Compound & Space group & System & Method & Remark & Result \\
\hline
O3 on clean Ru(0001) & - & coverage 0.99 per nm², reacted: split into 3 × O (on Ru), 2 O-O bonds opened & vdW-DF2 & - & min. d(O–Ru), adsorbate O to surface Ru 2.00 Å \\
(101)-oriented α-cristobalite SiO2 with a single-silanol surface concentration of 4.9 × 10¹⁴ cm⁻² & - & Cl atom (in Cl3H2MoN; bonded to Mo; one of 2 alike) of the adsorbed product of the step O-MoCl4* + NH3 → O-MoCl3(NH2)* + HCl (earlier: MoCl5 binds at O-H and loses Cl as HCl), 0.61 nm⁻² coverage & PBEsol ΔSCF on r²SCAN+rVV10 geometries & not checked against measurements; the product may have lower forms & Cl 2p3/2 core-level shift with respect to H-bound Cl in gaseous HCl -2.28 eV \\
interstitial N in the subsurface of Al/Sc-terminated Al3Sc(111) & - & N coverage of 1.1 atoms/nm², most favorable site 2.15 to 4.3 Å beneath the surface & BEEF-vdW on rescaled rev-vdW-DF2 geometries & the same calculation in rev-vdW-DF2 missed its lab check on pure metals & formation energy of absorbed N from gas-phase NH3 with 3/2 H2(g) as by-product (negative means exothermic) 0.09 eV; ΔE vs. N(ads) 0.41 eV \\
zinc-blende gallium(III) arsenide & F-43m & interstitial Li atom (Li_i), defects of charge +1 at 1 × 10²⁰ cm⁻³, no scattering by free electrons or holes & HSE06 (partly with r²SCAN force constants) + T-matrix and Boltzmann transport & the same calculation in r2SCAN missed its lab check on dopants that give free carriers; the defect's scattering is probably a little low & reduction in lattice thermal conductivity at 300 K 16 %; defect contribution to the thermal resistivity at 300 K 4.2 m K/kW \\
Si(110)-H surface (one H on each top Si atom) at an adsorbed HCl coverage of 2.4 per nm² & - & 1.25 nm² surface cell & r²SCAN+rVV10 & a rebuilt layer, which a real surface needn't reach & q_Cl from Bader charge analysis, averaged over added Cl with 1 Si in the first coordination shell -0.78 e; average Cl–Si bond length of added Cl bonded to 1 Si 2.069 Å \\
zinc-blende SiGe & F-43m & vacancy of Ge next to interstitial F, an ordered alloy, charge -2, spin 1/2, about Cs symmetry, nucleus: Si with 4 Ge at 2.41 to 2.45 Å, 2.45 Å from the atom with the most spin, mean of 2 alike & PBEsol on HSE06 geometries & the isotropic part lacks core polarization & Fermi-contact hyperfine coupling a for silicon-29 -28.2 MHz; ²⁹Si anisotropic HFCC A_aniso (A∥ = A_iso + 2A_aniso) -5.09 MHz \\
gas-phase ion-pair formation e⁻ + TaO(OMe) → Ta(OMe)⁺ + O⁻ + e⁻ & - & - & ωB97M-V//ωB97X-D3(BJ) & not checked against measurements; spin-contaminated; a ground state's spin is unsure & thermodynamic threshold (T = 0 K) 13.18 eV \\
oxygen vacancy with incorporated fluorine near the interface between amorphous HfO2 and the amorphous InGaZnO4 beneath it & - & at a depth of 1.9 Å in amorphous HfO2 from interface 1 & HISS & one site in one model; includes a wider rearrangement of the stack; a lower structure may be missing; not checked against measurements & passivation reaction energy referenced to F2 molecules, with the Fermi level at mid-gap of amorphous InGaZnO4 (negative = exothermic) -2.08 eV; energy change on passivation from HF, evolving 1/2 H2, with the Fermi level at midgap of amorphous InGaZnO4 (exothermic < 0) 0.96 eV \\